At the r²SCAN level, Sc₃IrC₄ (space group C2/m, #12) shows a spin polarization of the current (negative for minority spin) of 0.00 %, a ħω_p (minimum over directions) of 1.28 eV, a maximum directional plasma frequency ω_p,max of 2.80 eV, a bulk resistivity times mean free path, ρ_0λ of 42.7 10⁻¹⁶ Ω m², a product of bulk resistivity and mean free path along the most favourable axis of 26.6 10⁻¹⁶ Ω m² and a ρ × λ (worst-case axis) of 98.2 10⁻¹⁶ Ω m².

At the r²SCAN level, Mo2GaC MAX phase (space group P63/mmc) shows a spin polarization of the current (negative for minority spin) of 0.00 %, a ħω_p (minimum over directions) of 3.82 eV, a maximum directional plasma frequency ω_p,max of 5.85 eV, a bulk resistivity times mean free path, ρ_0λ of 9.3 10⁻¹⁶ Ω m², a product of bulk resistivity and mean free path along the most favourable axis of 7.7 10⁻¹⁶ Ω m² and a ρ × λ (worst-case axis) of 16.2 10⁻¹⁶ Ω m².

According to r2SCAN+D4, 1T-IrTe₂ has a spin polarization of the current (negative for minority spin) of 0.00 %, an RMS Fermi velocity v_F,rms of 6.38 10⁵ m/s, a Drude plasma frequency for E ∥ a of 5.44 eV, a plasma frequency along the b axis of 5.44 eV, a c-axis plasma frequency of 3.94 eV and a ħω_p (minimum over directions) of 3.94 eV.

According to r²SCAN, InTi4N3 (space group P63/mmc) has a spin polarization of the current (negative for minority spin) of 0.00 %, a ħω_p (minimum over directions) of 1.64 eV, a maximum directional plasma frequency ω_p,max of 1.91 eV, a bulk resistivity times mean free path, ρ_0λ of 45.4 10⁻¹⁶ Ω m², a product of bulk resistivity and mean free path along the most favourable axis of 36.9 10⁻¹⁶ Ω m² and a ρ × λ (worst-case axis) of 51.3 10⁻¹⁶ Ω m².

At the r²SCAN level, CaAu₂In (space group P6₃/mmc, #194) shows a spin polarization of the current (negative for minority spin) of 0.00 %, a ħω_p (minimum over directions) of 4.46 eV, a maximum directional plasma frequency ω_p,max of 6.13 eV, a bulk resistivity times mean free path, ρ_0λ of 14.0 10⁻¹⁶ Ω m², a product of bulk resistivity and mean free path along the most favourable axis of 12.1 10⁻¹⁶ Ω m² and a ρ × λ (worst-case axis) of 20.5 10⁻¹⁶ Ω m².

According to r2SCAN+rVV10, Ag2Cl3 (space group R-3c) has a spin polarization of the current (negative for minority spin) of -94 %, an RMS Fermi velocity v_F,rms of 2.18 10⁵ m/s, a ħω_p (minimum over directions) of 1.79 eV, a bulk resistivity times mean free path, ρ_0λ of 35.0 10⁻¹⁶ Ω m², a product of bulk resistivity and mean free path along the most favourable axis of 32.1 10⁻¹⁶ Ω m² and a ρ × λ (worst-case axis) of 36.6 10⁻¹⁶ Ω m².

At the r2SCAN+rVV10 level, Ge₂Sb₂S₅ (space group P-3m1, #164) shows a spin polarization of the current (negative for minority spin) of 0.00 %, an RMS Fermi velocity v_F,rms of 2.18 10⁵ m/s, a ħω_p (minimum over directions) of 0.69 eV, a bulk resistivity times mean free path, ρ_0λ of 163.7 10⁻¹⁶ Ω m², a product of bulk resistivity and mean free path along the most favourable axis of 146.8 10⁻¹⁶ Ω m² and a ρ × λ (worst-case axis) of 212.6 10⁻¹⁶ Ω m².

At the r2SCAN+rVV10 level, Ta₃AlC (space group Cmcm, #63) shows a spin polarization of the current (negative for minority spin) of 0.00 %, an RMS Fermi velocity v_F,rms of 4.68 10⁵ m/s, a ħω_p (minimum over directions) of 2.37 eV, a bulk resistivity times mean free path, ρ_0λ of 18.5 10⁻¹⁶ Ω m², a product of bulk resistivity and mean free path along the most favourable axis of 14.3 10⁻¹⁶ Ω m² and a ρ × λ (worst-case axis) of 39.4 10⁻¹⁶ Ω m².

At the r²SCAN level, KBa₂Bi₃O₉ (space group P-3m1, #164) shows a spin polarization of the current (negative for minority spin) of 0.00 %, a ħω_p (minimum over directions) of 3.51 eV, a maximum directional plasma frequency ω_p,max of 3.99 eV, a bulk resistivity times mean free path, ρ_0λ of 35.7 10⁻¹⁶ Ω m², a product of bulk resistivity and mean free path along the most favourable axis of 31.7 10⁻¹⁶ Ω m² and a ρ × λ (worst-case axis) of 38.1 10⁻¹⁶ Ω m².

At the r²SCAN level, Rh₃ZnAl₂ (space group P4/mmm, #123) shows a spin polarization of the current (negative for minority spin) of 0.00 %, a ħω_p (minimum over directions) of 4.30 eV, a maximum directional plasma frequency ω_p,max of 5.30 eV, a bulk resistivity times mean free path, ρ_0λ of 16.8 10⁻¹⁶ Ω m², a product of bulk resistivity and mean free path along the most favourable axis of 14.8 10⁻¹⁶ Ω m² and a ρ × λ (worst-case axis) of 22.9 10⁻¹⁶ Ω m².

At the r²SCAN level, ScRu₆P₄ (space group P-6m2, #187) shows a spin polarization of the current (negative for minority spin) of 0.00 %, a ħω_p (minimum over directions) of 2.04 eV, a maximum directional plasma frequency ω_p,max of 4.45 eV, a bulk resistivity times mean free path, ρ_0λ of 20.1 10⁻¹⁶ Ω m², a product of bulk resistivity and mean free path along the most favourable axis of 9.7 10⁻¹⁶ Ω m² and a ρ × λ (worst-case axis) of 43.6 10⁻¹⁶ Ω m².

According to r2SCAN+rVV10, Sc2HfSe4 (space group Cmmm) has a spin polarization of the current (negative for minority spin) of 0.00 %, an RMS Fermi velocity v_F,rms of 5.20 10⁵ m/s, a ħω_p (minimum over directions) of 3.48 eV, a bulk resistivity times mean free path, ρ_0λ of 18.5 10⁻¹⁶ Ω m², a product of bulk resistivity and mean free path along the most favourable axis of 16.2 10⁻¹⁶ Ω m² and a ρ × λ (worst-case axis) of 22.1 10⁻¹⁶ Ω m².

According to r²SCAN, CaAg2Al (space group Pnma) has a spin polarization of the current (negative for minority spin) of 0.00 %, a ħω_p (minimum over directions) of 2.23 eV, a maximum directional plasma frequency ω_p,max of 4.21 eV, a bulk resistivity times mean free path, ρ_0λ of 25.8 10⁻¹⁶ Ω m², a product of bulk resistivity and mean free path along the most favourable axis of 17.4 10⁻¹⁶ Ω m² and a ρ × λ (worst-case axis) of 46.4 10⁻¹⁶ Ω m².

According to r²SCAN, InSb₂Te₄ (space group R-3m, #166) has a spin polarization of the current (negative for minority spin) of 0.00 %, a ħω_p (minimum over directions) of 3.39 eV, a maximum directional plasma frequency ω_p,max of 3.91 eV, a bulk resistivity times mean free path, ρ_0λ of 22.0 10⁻¹⁶ Ω m², a product of bulk resistivity and mean free path along the most favourable axis of 19.0 10⁻¹⁶ Ω m² and a ρ × λ (worst-case axis) of 23.9 10⁻¹⁶ Ω m².

According to r²SCAN, CaYZn4 (space group Immm) has a spin polarization of the current (negative for minority spin) of 0.00 %, a ħω_p (minimum over directions) of 4.18 eV, a maximum directional plasma frequency ω_p,max of 5.06 eV, a bulk resistivity times mean free path, ρ_0λ of 14.5 10⁻¹⁶ Ω m², a product of bulk resistivity and mean free path along the most favourable axis of 12.4 10⁻¹⁶ Ω m² and a ρ × λ (worst-case axis) of 18.3 10⁻¹⁶ Ω m².

At the r²SCAN level, delta-MoN (space group P6₃mc, #186) shows a spin polarization of the current (negative for minority spin) of 0.00 %, a ħω_p (minimum over directions) of 3.25 eV, a maximum directional plasma frequency ω_p,max of 3.60 eV, a bulk resistivity times mean free path, ρ_0λ of 17.9 10⁻¹⁶ Ω m², a product of bulk resistivity and mean free path along the most favourable axis of 17.6 10⁻¹⁶ Ω m² and a ρ × λ (worst-case axis) of 18.6 10⁻¹⁶ Ω m².